First-principles data

HSE06 on r²SCAN geometries predicts that an O atom (bonded to 3 In; 3.79 Å from the defect) at an O vacancy holding one H (charge +1; as H on metal; the missing O was bonded to 2 In and 1 Ga; nearest metals Ga at 1.9 Å, In at 2.3 Å, In at 2.6 Å, Zn at 2.8 Å and In at 3.1 Å) in amorphous InGaZnO4 (cooled at 270 K/ps) (remark: such values missed their lab check; a learned potential made the glass) has a ¹⁷O quadrupole coupling C_Q (eQV_zz/h) of 4.82 MHz.